Simulation summary

* bare Co(0001), reaction Ru(EtCp)2 → C14H17Ru* + H* (by C-H scission; Ru(EtCp)2 = bis(ethylcyclopentadienyl)ruthenium) at a full inhibitor layer of (dimethylamino)trimethylsilane (bound by SiMe3(NMe2) → SiC5H14N* + ½ H2; 2.0 per nm²), less one molecule per cell,, 1.47 nm² cell, gas at 10 Pa: transition-state theory on optB88-vdW//r2SCAN+rVV10 (remark: not checked against measurements; assumes that the H is carried off; the top may be a constrained point on the way into the layer; with estimated vibrations) log10 of the net rate per site in s⁻¹, ignoring competing reactions (150 °C) -0.5, log10 of the net rate per site in s⁻¹, ignoring competing reactions (250 °C) 1.2, log10 of the net rate per site in s⁻¹, ignoring competing reactions (350 °C) 0.9
* methylated a-SiO2 (SiOCH model) with 2.8 Si-CH3 and 1.4 OH per nm², benzenethiol adsorbed, supercell area of 1.45 nm²: transition-state theory on r2SCAN+rVV10 (remark: not checked against measurements; one patch of a glass that a learned potential made; the slab may have a lower form) Arrhenius activation energy of molecular desorption (250 °C) 0.69 eV, log10 of the prefactor of molecular desorption in s⁻¹ (250 °C) 17.0, log10 of the rate constant of molecular desorption in s⁻¹ (150 °C) 8.8, log10 of the rate constant of molecular desorption in s⁻¹ (250 °C) 10.4, log10 of the rate constant of molecular desorption in s⁻¹ (350 °C) 11.4, log10 of the rate constant of molecular desorption in s⁻¹ (450 °C) 12.1